| Compound | Symmetry | Method | Result |
|---|---|---|---|
| AlGa4Zn5 | Pmmn | DFT-r2SCAN | orbital-resolved DOS at E_F for Zn 3d (eV⁻¹ per Zn atom) 0.012; orbital-resolved DOS at E_F for Ga 4s (eV⁻¹ per Ga atom) 0.11; orbital-resolved DOS at E_F for Ga 4p (eV⁻¹ per Ga atom) 0.29; orbital-resolved DOS at E_F for Al 3p (eV⁻¹ per Al atom) 0.25 |
| MnAgF4 | P21/c | r2SCAN+U | E_VBM − E_VBM(opposite spin) 0.15 eV; spin splitting between the conduction band edges 1.68 eV |
| PdLiRbF6 | P312 | DFT-HSE06 | calculated E_g (direct) 4.64 eV; bandgap calculated with spin–orbit coupling (SOC) 4.55 eV |
| Al2Zn3Pd4 | C2/m | DFT-r2SCAN | absorption cross section per unit volume of a small sphere in water from 400 to 700 nm 28 μm²/μm³; absorption cross section per unit volume of a small sphere in water from 700 to 1350 nm 4.1 μm²/μm³ |
| Ag4TeO5 | I4/m | DFT-r2SCAN | shear modulus G 33.4 GPa; Young's modulus 89.5 GPa; lateral contraction ratio ν 0.34; ρ_calc 7.72 g/cm^3; bulk modulus 86.7 GPa; universal anisotropy index A^U 0.56 |
| PaBaCs2Se4 | P2/m | DFT-HSE06 | calculated electronic band gap 2.2 eV |
| Au3Cs4As | Pmm2 | DFT-r2SCAN | interband ε_2 at 3 eV 6.4; interband ε_2 at 5 eV 4.1 |
| Ca2NaSbCl8 | P2/m | r2SCAN+rVV10 | average Bader volume per Na atom 9.2 Å3; average Bader volume per Ca atom 13.3 Å3; average Bader volume per Sb atom 18.6 Å3; average Bader volume per Cl atom 33.6 Å3 |
| Na3U2NpN6 | C2/m | DFT-r2SCAN | m(U) 0.75 Bohr magnetons; m(Np) 2.25 Bohr magnetons |
| CdSr3Br6Cl2 | C2/m | r2SCAN+rVV10 | minimum cadmium–bromine bond distance d_min 2.77 Å; minimum strontium–chlorine bond distance d_min 2.88 Å |
| InIr4La2Sb3 | P-4m2 | DFT-r2SCAN | average Bader volume per La atom 21.7 Å3; average Bader volume per Ir atom 23.8 Å3; average Bader volume per In atom 17.3 Å3; average Bader volume per Sb atom 20.3 Å3 |
| Y3Si2 | Immm | DFT-r2SCAN | nearest-neighbour spacing d(Si–Si) 2.46 Å; minimum yttrium–silicon bond distance d_min 2.87 Å |
| OsNaO2F2 | P21/c | DFT-r2SCAN | average spin moment per Os atom including induced moments 1.89 Bohr magnetons |
| TlWH2Cl8 | P-1 | r2SCAN+U+rVV10 | hole effective mass at 6° from the c* axis 1.9 m₀; hole eff. mass (12° from [110]) 2.8 m₀; hole eff. mass (16° from [1−10]) 8.1 m₀ |
| Al4CuPdY2 | Amm2 | DFT-r2SCAN | ω_p 3.28 eV; RMS Fermi velocity 5.54 ×10⁵ m/s; bulk resistivity × electron mean free path 26.3 ×10⁻¹⁶ Ω m²; ħω_p,min 2.27 eV; plasma frequency along the direction where it is highest 3.92 eV; ρλ along the most favorable axis 18.5 ×10⁻¹⁶ Ω m² |
| TaNb | Pm-3m | DFT-r2SCAN | real part of the relative permittivity at 633 nm -3.0; ε″(633 nm) 10 |
| TiCr2O8 | C2/c | r2SCAN+rVV10 | average QTAIM charge of Cr 2.19 e; average QTAIM charge of Ti 2.31 e; average QTAIM charge of O -0.84 e |
| Be3ZnSe4 | P-43m | GW (G0W0@r2SCAN) | calculated E_g (direct) 4.22 eV; quasiparticle weight at the valence band maximum 0.80; quasiparticle renormalization factor Z at the CBM 0.82; bandgap calculated with spin–orbit coupling (SOC) 4.08 eV; calculated smallest same-k valence-to-conduction gap with SOC 4.08 eV |
| U3O6S2 | Amm2 | r2SCAN+U | effective mass of electrons 16.00 m₀ |
| Ti2ScSe4 | C2/m | DFT-r2SCAN | average QTAIM charge of Sc 1.73 e; average QTAIM charge of Ti 1.52 e; average QTAIM charge of Se -1.19 e |
| NpAmP2O8 | P-1 | DFT-r2SCAN | m(Np) 3.40 Bohr magnetons; m(Am) 5.67 Bohr magnetons |
| Ga2PtLaSi | I4mm | DFT-r2SCAN | shear modulus G 50.7 GPa; Young's modulus 130 GPa; lateral contraction ratio ν 0.29; ρ_calc 8.54 g/cm^3; bulk modulus 101 GPa; universal anisotropy index A^U 0.14 |
| Y3Al2Sn2 | Immm | DFT-r2SCAN | lightness in the CIE L*a*b* color space 76; CIE a* -2; b* coordinate in CIELAB colour space 4; colour coordinate C* (CIELAB) 5 |
| WTa4S8 | P63/mmc | DFT-r2SCAN | atomic volume 18 Å3/atom |